Calculated properties

rock-salt thorium nitride by MACE-MPA-0 (a learned potential that was trained on PBE), at its own relaxed structure and not DFT's → ΔH_f -1.57 eV atom⁻¹ [expt.: formation enthalpy = -378.7 kJ/mol (cubic, 298 K)]
FeB-type thorium monosilicide by DFT (PBE) → ΔH_f -0.70 eV atom⁻¹ [expt.: formation enthalpy = -126 kJ/mol (298 K)]
monoclinic tantalum(V) chloride (C2/m) by vdW-DF3-opt2 → ΔH_f -1.54 eV atom⁻¹ [expt.: formation enthalpy = -857 kJ/mol (298 K)]
caesium silver bismuth chloride double perovskite by r2SCAN+D3 → ΔH_f -1.64 eV atom⁻¹
Fe7C3 (Pnma) by PBE0 (remark: it relaxed far from the starting structure) → ΔH_f 0.34 eV atom⁻¹
antifluorite disodium telluride by AM05 → ΔH_f -0.89 eV atom⁻¹ [expt.: formation enthalpy = -82 kcal/mol (CaF2 type, 298 K)]
pyrite-type zinc disulfide by r2SCAN0 → ΔH_f -0.59 eV atom⁻¹
monoclinic Mg7Si4O14(OH)2 (C2) by rev-vdW-DF2 → ΔH_f -2.75 eV atom⁻¹